Simulation summary

- Rb2InLuS4 (P2/m, no. 10): r2SCAN (remark: doubtful) directional harmonic mean hole mass ⟨1/m_h*⟩⁻¹ 0.622 m0
- AlClIBr (P1, no. 1): HSE06+D3(BJ) (remark: doubtful) directional harmonic mean hole mass ⟨1/m_h*⟩⁻¹ 2.668 m0
- ordered Rb0.5Na0.5Br (P4/nmm, no. 129): LDA (remark: doubtful) directional harmonic mean hole mass ⟨1/m_h*⟩⁻¹ 1.070 m0
- Ca2SrI6 (P-62m): vdW-DF2 (remark: doubtful) directional harmonic mean hole mass ⟨1/m_h*⟩⁻¹ 0.812 m0
- Cs2KAc3Te6 (C2/m, no. 12): HSE06 directional harmonic mean hole mass ⟨1/m_h*⟩⁻¹ 0.485 m0, enthalpy of mixing ΔH_mix from the R-3m end members CsAcTe2 and KAcTe2 9.004 meV atom⁻¹
- TiTeHBr (R3m, no. 160): rVV10 directional harmonic mean hole mass ⟨1/m_h*⟩⁻¹ 1.132 m0
- Sc4S4TeSe (C2/m, no. 12): r2SCAN (remark: doubtful) directional harmonic mean hole mass ⟨1/m_h*⟩⁻¹ 0.328 m0
- LiAgSO4 (I-4): TASK (remark: doubtful) directional harmonic mean hole mass ⟨1/m_h*⟩⁻¹ 7.101 m0